Calculated properties

Calculations on VRhCr$_2$S$_6$ (space group R-3) with r2SCAN+rVV10 yield a total magnetic moment per atom of 0.00 Bohr magnetons per atom. With r2SCAN+rVV10, we obtain for Ni$_2$ZnF$_6$ (space group P-31m) a theoretical minimum direct band gap of 3.30 eV. Calculations on ordered CuSe$_{0.5}$S$_{1.5}$ (space group R-3) with r2SCAN+rVV10 yield a formation energy of -0.18 eV per atom. With r2SCAN meta-GGA, we obtain for actinium oxide (Ac$_2$O$_3$) (space group P-3m1) a crystallographic density D$_x$ of 9.09 g cm⁻³, an energy relative to competing phases of -464 meV/atom and a cohesive energy of 6.71 eV per atom. When it is measured, the density is 9.19 g/cm³ (printed as specific gravity).